Computed values

Compound; Symmetry; Functional; Calculated band gap [eV]
AlMnSi; I4mm, tetragonal; SCAN; 0.98